DFT results

Calculations on PbGeBr4 (space group No. 10) with optB88-vdW (remark: doubtful: it includes the strain energy of another functional's geometry) yield an energy relative to the C2 phase of -0.500 meV/atom.